Simulation summary

Task: estimate the harmonic transition-state theory on rev-vdW-DF2 result for the reaction SiCl* + H* → HCl* + Si* on Ru(0001) (remark: this method missed its lab check on barriers; probably too high; only an estimate, as no saddle converged).
Answer: 200 °C forward rate constant per site at unit coverages, log10(k/s⁻¹) -6.6, 300 °C forward rate constant per site at unit coverages, log10(k/s⁻¹) -2.8, 400 °C forward rate constant per site at unit coverages, log10(k/s⁻¹) -0.1 and 300 °C reverse rate constant per site at unit coverages, log10(k/s⁻¹) 10.6

Task: estimate the harmonic transition-state theory on optB88-vdW//rev-vdW-DF2 result for the reaction COOH* → CO2* + H* on Co(0001) (remark: the same calculation in rev-vdW-DF2 missed its lab check on barriers).
Answer: log₁₀ of the forward rate constant k_f (s⁻¹) at 200 °C 4.7, log₁₀ of the forward rate constant k_f (s⁻¹) at 300 °C 6.2, log₁₀ of the forward rate constant k_f (s⁻¹) at 400 °C 7.3 and 300 °C reverse rate constant per site at unit coverages, log10(k/s⁻¹) 1.5

Q: What does harmonic transition-state theory on r2SCAN+rVV10//rev-vdW-DF2 give for the reaction Ni(iPr-dad)2* → Ni(iPr-dad)* + iPr-dad* on Al/Ni-terminated NiAl(110) (iPr-dad: 1,4-diisopropyl-1,4-diazabutadiene) (remark: the same calculation in rev-vdW-DF2 missed its lab check on barriers; DFT didn't follow the whole path)?
A: The log₁₀ of the forward rate constant k_f (s⁻¹) at 200 °C is 8.8, the log₁₀ of the forward rate constant k_f (s⁻¹) at 300 °C is 9.4, the log₁₀ of the forward rate constant k_f (s⁻¹) at 400 °C is 9.8, the 300 °C reverse rate constant per site at unit coverages, log10(k/s⁻¹) is -6.6 and the base-10 logarithm of the reactive sticking coefficient at 300 °C is 0.0.

Q: What does harmonic transition-state theory on optB88-vdW//rev-vdW-DF2 give for the reaction Ti(NH2)CpCl3* → TiCpCl3* + NH2* on N/Ti-terminated TiN(100) (remark: the same calculation in rev-vdW-DF2 missed its lab check on barriers)?
A: The log₁₀ of the forward rate constant k_f (s⁻¹) at 200 °C is -1.0, the log₁₀ of the forward rate constant k_f (s⁻¹) at 300 °C is 1.5, the log₁₀ of the forward rate constant k_f (s⁻¹) at 400 °C is 3.3 and the 300 °C reverse rate constant per site at unit coverages, log10(k/s⁻¹) is 9.5.

Q: What does harmonic transition-state theory on rev-vdW-DF2 give for H2* dissociation to 2 H* on Mo(110) (remark: this method missed its lab check on barriers; it probably has a faster way to split)?
A: The log₁₀ of the forward rate constant k_f (s⁻¹) at 200 °C is 12.9, the log₁₀ of the forward rate constant k_f (s⁻¹) at 300 °C is 13.0, the log₁₀ of the forward rate constant k_f (s⁻¹) at 400 °C is 13.0, the 300 °C reverse rate constant per site at unit coverages, log10(k/s⁻¹) is 4.7 and the base-10 logarithm of the reactive sticking coefficient at 300 °C is 0.0.

Task: estimate the harmonic transition-state theory on rev-vdW-DF2 result for CH2NC(a) → CHNC(a) + H(a) on CoSi(100)-Co/Si (remark: this method missed its lab check on barriers).
Answer: log₁₀ of the forward rate constant k_f (s⁻¹) at 200 °C 9.1, log₁₀ of the forward rate constant k_f (s⁻¹) at 300 °C 9.8, log₁₀ of the forward rate constant k_f (s⁻¹) at 400 °C 10.2 and 300 °C reverse rate constant per site at unit coverages, log10(k/s⁻¹) 11.8

Q: What does harmonic transition-state theory on optB88-vdW//rev-vdW-DF2 give for the surface reaction cyclo[CCHCH2CHCHCHCHCH](ads) → cyclo[CCCH2CHCHCHCHCH](ads) + H(ads) on Cu(111) (remark: the same calculation in rev-vdW-DF2 missed its lab check on barriers)?
A: The log₁₀ of the forward rate constant k_f (s⁻¹) at 200 °C is 2.8, the log₁₀ of the forward rate constant k_f (s⁻¹) at 300 °C is 4.7, the log₁₀ of the forward rate constant k_f (s⁻¹) at 400 °C is 6.1 and the 300 °C reverse rate constant per site at unit coverages, log10(k/s⁻¹) is 6.3.

Q: What does harmonic transition-state theory on rev-vdW-DF2 give for cyclo[CCCCHCH]* → CCHCHCC* on the Al/Ir-terminated (110) surface of IrAl (remark: this method missed its lab check on barriers)?
A: The log₁₀ of the forward rate constant k_f (s⁻¹) at 200 °C is 5.0, the log₁₀ of the forward rate constant k_f (s⁻¹) at 300 °C is 6.5, the log₁₀ of the forward rate constant k_f (s⁻¹) at 400 °C is 7.5 and the log10 k_r (s⁻¹) for the reverse reaction at 300 °C is -1.5.

Q: What does harmonic transition-state theory on optB88-vdW//rev-vdW-DF2 give for the loss of one F atom from adsorbed ZnF2 to the W(110) surface, leaving ZnF* and F* (remark: the same calculation in rev-vdW-DF2 missed its lab check on barriers; an adsorbate has partly split; no saddle, as the path falls straight to the products)?
A: The log₁₀ of the forward rate constant k_f (s⁻¹) at 200 °C is 11.8, the log₁₀ of the forward rate constant k_f (s⁻¹) at 300 °C is 11.8 and the log₁₀ of the forward rate constant k_f (s⁻¹) at 400 °C is 11.8.

Q: What does harmonic transition-state theory on rev-vdW-DF2 give for the reaction Ir(acac)* → Ir(CH3C(O)CC(CH3)O)* + H* on Ir(211) (acac: acetylacetonate) (remark: this method missed its lab check on barriers)?
A: The log₁₀ of the forward rate constant k_f (s⁻¹) at 200 °C is 6.5, the log₁₀ of the forward rate constant k_f (s⁻¹) at 300 °C is 7.7, the log₁₀ of the forward rate constant k_f (s⁻¹) at 400 °C is 8.6 and the 300 °C reverse rate constant per site at unit coverages, log10(k/s⁻¹) is 3.5.

Q: What does harmonic transition-state theory on optB88-vdW//rev-vdW-DF2 give for the reaction EtCpH* → (EtCp)* + H* on Al/Co-terminated CoAl(110) (EtCpH: 1-ethylcyclopentadiene) (remark: the same calculation in rev-vdW-DF2 missed its lab check on barriers)?
A: The log₁₀ of the forward rate constant k_f (s⁻¹) at 200 °C is 8.8, the log₁₀ of the forward rate constant k_f (s⁻¹) at 300 °C is 9.8, the log₁₀ of the forward rate constant k_f (s⁻¹) at 400 °C is 10.5, the 300 °C reverse rate constant per site at unit coverages, log10(k/s⁻¹) is 5.0 and the base-10 logarithm of the reactive sticking coefficient at 300 °C is 0.0.

Q: What does harmonic transition-state theory on rev-vdW-DF2 give for PH2(a) → PH(a) + H(a) on RhAl(110)-Al/Rh (remark: this method missed its lab check on barriers)?
A: The log₁₀ of the forward rate constant k_f (s⁻¹) at 200 °C is 9.9, the log₁₀ of the forward rate constant k_f (s⁻¹) at 300 °C is 10.5, the log₁₀ of the forward rate constant k_f (s⁻¹) at 400 °C is 11.0 and the 300 °C reverse rate constant per site at unit coverages, log10(k/s⁻¹) is 9.9.

Q: What does harmonic transition-state theory on RPBE//rev-vdW-DF2 give for the reaction W(CH3NCH2)(N(CH3)2)* → W(N(CH3)2)* + CH3NCH2* on Si-terminated tetragonal WSi2(112) (remark: a much lower path may exist; an earlier saddle may be higher)?
A: The log₁₀ of the forward rate constant k_f (s⁻¹) at 200 °C is 3.3, the log₁₀ of the forward rate constant k_f (s⁻¹) at 300 °C is 5.2 and the log₁₀ of the forward rate constant k_f (s⁻¹) at 400 °C is 6.6.

Task: estimate the harmonic transition-state theory on rev-vdW-DF2 result for the reaction AlClI* → AlCl* + I* on Al-terminated Al3Ta(110) (remark: this method missed its lab check on barriers).
Answer: log₁₀ of the forward rate constant k_f (s⁻¹) at 200 °C 6.5, log₁₀ of the forward rate constant k_f (s⁻¹) at 300 °C 7.6, log₁₀ of the forward rate constant k_f (s⁻¹) at 400 °C 8.3 and 300 °C reverse rate constant per site at unit coverages, log10(k/s⁻¹) 11.1

Task: estimate the harmonic transition-state theory on r2SCAN+rVV10//rev-vdW-DF2 result for the reaction SiFI3* → SiFI2* + I* on Si-terminated IrSi(011) (axes b < a < c) (remark: the same calculation in rev-vdW-DF2 missed its lab check on barriers; no saddle, as the path falls straight to the products).
Answer: log₁₀ of the forward rate constant k_f (s⁻¹) at 200 °C 12.6, log₁₀ of the forward rate constant k_f (s⁻¹) at 300 °C 12.6, log₁₀ of the forward rate constant k_f (s⁻¹) at 400 °C 12.5, 300 °C reverse rate constant per site at unit coverages, log10(k/s⁻¹) -6.2 and base-10 logarithm of the reactive sticking coefficient at 300 °C 0.0

Task: estimate the harmonic transition-state theory on optB88-vdW//rev-vdW-DF2 result for the reaction Ti(CH3CH(CH3)O)4* → Ti(CH3CH(CH3)O)3(CH3C(CH3)O)* + H* on Si-terminated C49-TiSi2(021) (axes a < c < b) (remark: the same calculation in rev-vdW-DF2 missed its lab check on barriers).
Answer: log₁₀ of the forward rate constant k_f (s⁻¹) at 200 °C 0.8, log₁₀ of the forward rate constant k_f (s⁻¹) at 300 °C 2.9, log₁₀ of the forward rate constant k_f (s⁻¹) at 400 °C 4.4, 300 °C reverse rate constant per site at unit coverages, log10(k/s⁻¹) -1.0 and base-10 logarithm of the reactive sticking coefficient at 300 °C -1.4